First-principles data

When bulk Si3N4 (amorphous) is measured, the band gap is 5.0 eV (approximate value). Within HSE06@PBE, a (0001)-oriented beta-silicon nitride surface [P6_3/m, hexagonal] (film 7.3 angstroms in thickness) is found to have a computed band gap of 3.34 eV. A two-dimensional structure of rhombohedral BiSbTe2Se [R3m, rhombohedral] (layer count 1) was studied in PBE+D3(BJ), where its mean distance to the nearest neighbour equals 2.974 Å, its height between the outermost atoms equals 7.361 Å and its lattice constant a equals 4.219 Å. Within DFT (PBEsol), the (110) surface of TiW6 [C2/m] (13.0 Å film) is found to have a work function of 4.59 eV. Measurements on Sb (amorphous) find a band gap of 0.1 eV. Within DFT (PBE), bcc antimony is found to have a computed band gap of 0.00 eV. A film with its surfaces parallel to the (001) planes of barium chloride (≈9-Å-thick layer) was studied in r2SCAN+D4, where its ionization energy equals 7.18 eV. a (100)-oriented cubic palladium diselenide surface [Pa-3, cubic] (film 6.2 angstroms in thickness) was studied in r2SCAN meta-GGA (remark: doubtful: it includes the strain energy of another functional's geometry), where its surface energy equals 0.26 J/m2. Within DFT (PBE), the (100) surface of LaSi2TaO8 [I-4m2] (10.3 Å film) is found to have an ionization energy of 7.03 eV. Within vdW-DF2, triclinic W2HfMoSe8 [P1, triclinic] is found to have an energy of mixing from WMoSe4 and WHfSe4 in the Cm structure of 21.99 meV/atom. Within DFT (PBE), a neutral vacancy on the gallium sublattice (V_Ga) in rhombohedral ordered Ga0.5Al1.5O3 [R3, rhombohedral] (40-atom simulation cell, with respect to the elemental phases) (remark: doubtful: it includes the strain energy of another functional's geometry) is found to have a formation energy of 8.56 eV. The (10-10) surface of AgCl [P63mc] (7.3 Å film) was studied in SevenNet-l3i5 (machine-learned potential), where its surface energy equals 0.11 J/m2. Within r2SCAN meta-GGA, Al3InN4 [P-43m] is found to have a transverse speed of sound in a polycrystal of 4.818 km/s and an elastic Debye temperature of 705.6 K. Within DFT (PBEsol), tetragonal indium arsenide [I-4m2, tetragonal] is found to have a density of states within about 0.4 eV of the Fermi level of 0.387 states/eV per atom.